When Sc3GaAl2N6 in Cm (uniaxial [001] strain of +1.6%) is calculated with r²SCAN, the directional harmonic mean hole mass ⟨1/mh*⟩⁻¹ is 0.646 mₑ, the E(ε) − E(0) is 2.391 meV/atom and the σ (uniaxial, tension positive) is 4.159 GPa.
We ran vdW-DF3-opt1 on Y4Hf3Si3O18 in Cm and found that its directional harmonic mean hole mass ⟨1/mh*⟩⁻¹ is 1.683 mₑ.
We ran LDA on SiGeO4 in Cmmm and found that its directional harmonic mean hole mass ⟨1/mh*⟩⁻¹ is 1.245 mₑ.
We ran TASK on NaAs3O4I2 in Amm2 and found that its directional harmonic mean hole mass ⟨1/mh*⟩⁻¹ is 0.568 mₑ.
When C3H9In in P4_2/n (P = 4.5 GPa) is calculated with rVV10 (remark: doubtful), the directional harmonic mean hole mass ⟨1/mh*⟩⁻¹ is 1.250 mₑ.
We ran SG4 on C16H4Cl4N4 in P-1 (remark: doubtful) and found that its directional harmonic mean hole mass ⟨1/mh*⟩⁻¹ is 1.435 mₑ.
When SrHfO3 in Cmcm (+2% uniaxial deformation along [100], cell otherwise fixed) is calculated with r²SCAN, the directional harmonic mean hole mass ⟨1/mh*⟩⁻¹ is 2.422 mₑ, the E(ε) − E(0) is 2.529 meV/atom and the σ (uniaxial, tension positive) is 2.134 GPa.
When C6Br2N4S2 in P2_1/c (P = 6 GPa) is calculated with r²SCAN+D3(BJ), the directional harmonic mean hole mass ⟨1/mh*⟩⁻¹ is 2.075 mₑ.
When LiLa2FeO6 in R-3 (uniaxial [0001] strain of +1.5%) is calculated with HISS (remark: not the ground state), the directional harmonic mean hole mass ⟨1/mh*⟩⁻¹ is 1.552 mₑ and the largest on-site spin moment is 2.825 μ_B.
When PbO in P4/nmm is calculated with r²SCAN+rVV10, the directional harmonic mean hole mass ⟨1/mh*⟩⁻¹ is 1.873 mₑ.
We ran r²SCAN on GaLuO3 in R3m and found that its directional harmonic mean hole mass ⟨1/mh*⟩⁻¹ is 1.783 mₑ.
We ran mBEEF on K2AgCuTe2 in P-6m2 and found that its directional harmonic mean hole mass ⟨1/mh*⟩⁻¹ is 0.175 mₑ.
When CsAuSe2 in P4/mbm (at 1 GPa) is calculated with GGA-PBEsol, the directional harmonic mean hole mass ⟨1/mh*⟩⁻¹ is 0.872 mₑ.
Experimentally, unstrained SiC (alpha, wurtzite, P63mc) has a hole mass of 1 m_e (300 K). We ran r²SCAN on 21R-SiC in R3m (strained +4.5% in shear between [1-100] and [0001]) and found that its directional harmonic mean hole mass ⟨1/mh*⟩⁻¹ is 0.566 mₑ, its E(ε) − E(0) is 11.53 meV/atom and its shear stress σs is 7.943 GPa.
We ran rVV10 on C20H10N2 in P-1 (P = 1.5 GPa) (remark: doubtful: two programs disagree under rVV10) and found that its directional harmonic mean hole mass ⟨1/mh*⟩⁻¹ is 2.662 mₑ.
We ran rev-vdW-DF2 on As2SeS2O2 in C2/c and found that its directional harmonic mean hole mass ⟨1/mh*⟩⁻¹ is 0.393 mₑ.
When ordered Cs0.5K0.25Rb0.25Mg0.5Cd0.5Sb in Fmm2 (+2.4% uniaxial deformation along [100], cell otherwise fixed) is calculated with r²SCAN, the directional harmonic mean hole mass ⟨1/mh*⟩⁻¹ is 0.418 mₑ, the E(ε) − E(0) is 2.981 meV/atom and the σ (uniaxial, tension positive) is 1.091 GPa.
When ordered Zr3Mo0.5W0.5N6 in Cm (uniaxial [010] strain of +1%) is calculated with GGA-PBEsol (remark: doubtful), the directional harmonic mean hole mass ⟨1/mh*⟩⁻¹ is 1.569 mₑ.
When CdS (phase not stated) is measured, the hole mass is 0.81 m_e (1.7 K, cyclotron resonance). We ran GLLB-SC on CdS in R-3m and found that its directional harmonic mean hole mass ⟨1/mh*⟩⁻¹ is 1.327 mₑ.
When C4H4TlI3N2 in P-1 is calculated with rVV10 (remark: doubtful), the directional harmonic mean hole mass ⟨1/mh*⟩⁻¹ is 3.143 mₑ.
When W3MoS8 in Imm2 (at 4 GPa) is calculated with r²SCAN+D3(BJ), the directional harmonic mean hole mass ⟨1/mh*⟩⁻¹ is 0.565 mₑ.
We ran r²SCAN on SnWO5 in C2 (+3% uniaxial strain along [010], other dimensions held) and found that its directional harmonic mean hole mass ⟨1/mh*⟩⁻¹ is 3.268 mₑ and its σ (uniaxial, tension positive) is 5.983 GPa.
When CH7N7O4 in Pc (-3% biaxial strain in the (001) plane, other dimensions held) is calculated with HISS (remark: doubtful), the directional harmonic mean hole mass ⟨1/mh*⟩⁻¹ is 3.418 mₑ.
When orthorhombic PbZrO3 is calculated with r²SCAN+rVV10 (remark: doubtful), the directional harmonic mean hole mass ⟨1/mh*⟩⁻¹ is 0.698 mₑ.
We ran rev-vdW-DF2 on AgCN in R3m and found that its directional harmonic mean hole mass ⟨1/mh*⟩⁻¹ is 1.473 mₑ, its stiffness matrix element C11 is 13.54 GPa, its stiffness matrix element C12 is 4.87 GPa, its stiffness matrix element C13 is 11.94 GPa and its stiffness matrix element C33 is 409.6 GPa.
When SnO in Pca2_1 (uniaxial [100] strain of +1.5%) is calculated with r²SCAN+rVV10, the directional harmonic mean hole mass ⟨1/mh*⟩⁻¹ is 0.838 mₑ, the optical transition energy (median) is 4.528 eV, the E(ε) − E(0) is 0.465 meV/atom and the σ (uniaxial, tension positive) is 0.804 GPa.
We ran TM on K2NbVS4 in P-6m2 (remark: doubtful: the gap is so narrow that the bands may be inverted) and found that its directional harmonic mean hole mass ⟨1/mh*⟩⁻¹ is 0.696 mₑ.
When Mg2Cd3ZnO6 in P2/m (-1.5% uniaxial deformation along [010], cell otherwise fixed) is calculated with r²SCAN (remark: doubtful), the directional harmonic mean hole mass ⟨1/mh*⟩⁻¹ is 0.790 mₑ.
When Cs2Ag2ZrSe4 in C222 is calculated with GGA-PBEsol (remark: doubtful), the directional harmonic mean hole mass ⟨1/mh*⟩⁻¹ is 1.072 mₑ.
We ran HSE on ScHOSe in P2_1/m (cell parameters taken from LuHOSe) (remark: doubtful) and found that its directional harmonic mean hole mass ⟨1/mh*⟩⁻¹ is 0.679 mₑ.
We ran r²SCAN+D4 on C12Cl8N4O2 in C2/m and found that its directional harmonic mean hole mass ⟨1/mh*⟩⁻¹ is 2.014 mₑ.
We ran r²SCAN on CdBr2 in I-42d and found that its directional harmonic mean hole mass ⟨1/mh*⟩⁻¹ is 1.132 mₑ.